Calculated properties

Crystal & Symmetry & Theory & Result \\
\hline
HgTeO3 & P-1 & DFT-r2SCAN & electrons per atom (filled shells, Hg 5d) 9.8; band centre from the valence band top (filled shells, Hg 5d) -5.10 eV; electrons per atom (filled shells, Te 5s) 1.3; band centre from the valence band top (filled shells, Te 5s) -8.05 eV; electrons per atom (filled shells, Te 5p) 1.9; band centre from the valence band top (filled shells, Te 5p) -3.95 eV \\
triclinic Rh$_{3}$Pt$_{8}$Cu$_{2}$ & P$\bar{1}$ & DFT-r2SCAN & electrons per atom (filled shells, Rh 4d) 8.2; band centre from the Fermi level (filled shells, Rh 4d) -2.63 eV; electrons per atom (filled shells, Pt 5d) 8.9; band centre from the Fermi level (filled shells, Pt 5d) -3.59 eV; electrons per atom (filled shells, Cu 3d) 9.7; band centre from the Fermi level (filled shells, Cu 3d) -2.32 eV \\
monoclinic Ag$_{3}$CuF$_{6}$ & P2$_{1}$/c & r2SCAN+U & electrons per atom (filled shells, Ag 4d) 9.7; band centre from the valence band top (filled shells, Ag 4d) -1.19 eV; electrons per atom (filled shells, Cu 3d) 9.1; band centre from the valence band top (filled shells, Cu 3d) -3.46 eV; electrons per atom (filled shells, F 2p) 5.7; band centre from the valence band top (filled shells, F 2p) -3.73 eV \\
Ca2Y3Pt2 & C2/m & DFT-r2SCAN & electrons per atom (filled shells, Y 4d) 2.1; band centre from the Fermi level (filled shells, Y 4d) -1.91 eV; electrons per atom (filled shells, Pt 5d) 9.1; band centre from the Fermi level (filled shells, Pt 5d) -3.64 eV \\
monoclinic LaGa$_{3}$ & C2/m & DFT-r2SCAN & electrons per atom (filled shells, La 5d) 2.2; band centre from the Fermi level (filled shells, La 5d) -2.47 eV; electrons per atom (filled shells, La 4f) 0.2; band centre from the Fermi level (filled shells, La 4f) -1.77 eV; electrons per atom (filled shells, Ga 4s) 1.0; band centre from the Fermi level (filled shells, Ga 4s) -6.88 eV \\
rhombohedral Mg$_{9}$Si$_{5}$ & R$\bar{3}$c & DFT-r2SCAN & electrons per atom (filled shells, Si 3p) 4.2; band centre from the Fermi level (filled shells, Si 3p) -2.84 eV \\
ScPd3Sn & Cmcm & DFT-r2SCAN & electrons per atom (filled shells, Sn 5p) 2.9; band centre from the Fermi level (filled shells, Sn 5p) -3.56 eV \\
Pt2Bi3Sb & P21 & r2SCAN+rVV10 & electrons per atom (filled shells, Sb 5s) 1.7; band centre from the Fermi level (filled shells, Sb 5s) -9.40 eV; electrons per atom (filled shells, Sb 5p) 3.3; band centre from the Fermi level (filled shells, Sb 5p) -3.32 eV \\